DFT results

DFT-HSE06 predicts that monoclinic AlInB₈P₆Sb₄ (Pm, No. 6) (remark: doubtful: it includes the strain energy of another functional's geometry) has an energy of mixing ΔE_mix (reference states: InB₄P₃Sb₂ and AlB₄P₃Sb₂, both in space group R3m) of -2.727 meV/atom.